{"compound": "Al", "space_group": "Fm-3m", "system": "cleavage fracture on a (111) plane decorated with La_Al substitutional defects, La coverage 3.63 atoms nm⁻² or 1 per 4 primitive 1×1 cells, no net cell charge, cleavage through a 2.30 Å interlayer gap", "method": "PBEsol on rescaled r2SCAN geometries", "remark": "the same calculation in r2SCAN missed its lab check; the guests by themselves already part the crystal", "segregation energy per La atom from the bulk to the relaxed fracture surface (negative for an embrittler) [eV]": -1.30, "relative change in relaxed W_sep vs. the pure crystal [%]": -38.3}